DFT results

AgSrBa<sub>2</sub> in R3m; vdW-DF-cx; electronic density of states near the Fermi level (within about 0.4 eV): 0.897 states/eV per atom
Fe2TlSe2 in I4/mmm; r2SCAN (remark: doubtful: the cell's symmetry or starting geometry may have kept it from a lower structure); electronic density of states near the Fermi level (within about 0.4 eV): 0.568 states/eV per atom; spin polarisation of the electronic states near the Fermi level: -74.93 %
WNb<sub>3</sub> in R-3m; PBEsol; electronic density of states near the Fermi level (within about 0.4 eV): 1.118 states/eV per atom
Zn<sub>6</sub>Zr<sub>2</sub>Ca in P6/mmm; vdW-DF3-opt2; electronic density of states near the Fermi level (within about 0.4 eV): 0.687 states/eV per atom
Zn<sub>4</sub>Pt<sub>3</sub>La<sub>2</sub>Mg in P-4m2; HSE12s; electronic density of states near the Fermi level (within about 0.4 eV): 0.445 states/eV per atom
AlTa<sub>4</sub>S<sub>8</sub> in F-43m, vanadium substituting for tantalum, 25% V-doped; HSE06; electronic density of states near the Fermi level (within about 0.4 eV): 0.330 states/eV per atom
4Hc-TaSe<sub>2</sub>, germanium substituting for selenium (GeSe) (site 2 of 4), 12.5% Ge-doped; r2SCAN+rVV10; electronic density of states near the Fermi level (within about 0.4 eV): 0.597 states/eV per atom
W<sub>2</sub>NbS<sub>5</sub>Te in Cm, arsenic substituting for sulfur (AsS) (site 2 of 5), 20% As-doped; LDA; electronic density of states near the Fermi level (within about 0.4 eV): 0.522 states/eV per atom
YRhAu2 in P4/mmm; r2SCAN-L; electronic density of states near the Fermi level (within about 0.4 eV): 0.195 states/eV per atom
SnCu<sub>2</sub>SrSb<sub>2</sub> in P-3m1; BLYP; electronic density of states near the Fermi level (within about 0.4 eV): 0.192 states/eV per atom
TiHfN in P3m1, sulfur substituting for nitrogen (SN), substituted fraction x = 1/9; r2SCAN-L; electronic density of states near the Fermi level (within about 0.4 eV): 0.659 states/eV per atom
Ba2Sr3InGa5 in P-6m2; HSE06; electronic density of states near the Fermi level (within about 0.4 eV): 0.489 states/eV per atom